Simulation summary

According to r2SCAN shifted to the HSE06 gap, zinc(II) sulfate [I-4] has a threshold energy for direct absorption of 1 per micrometer of 7.41 eV, a calculated absorption threshold measured from the band-gap energy of 0.72 eV, a threshold energy for direct absorption of 10 per micrometer of 8.17 eV, an optical absorption coefficient for vertical transitions at a wavelength of 589 nm of 0.00 per μm and a limiting efficiency of a 0.5-micrometre-thick solar cell based on the direct absorption spectrum of 0.0 %. At the r2SCAN shifted to the HSE06 gap level, CsCuF6 [R-3m] shows a threshold energy for direct absorption of 1 per micrometer of 2.92 eV, a calculated absorption threshold measured from the band-gap energy of 0.16 eV, a threshold energy for direct absorption of 10 per micrometer of 3.04 eV, an optical absorption coefficient for vertical transitions at a wavelength of 589 nm of 0.00 per μm and a limiting efficiency of a 0.5-micrometre-thick solar cell based on the direct absorption spectrum of 5.5 %.